At the HSE06+D3(BJ) level, Cl6 In1 La1 [C2/c] (on the lattice of YInCl6) shows a calculated bandgap energy of 4.96 eV.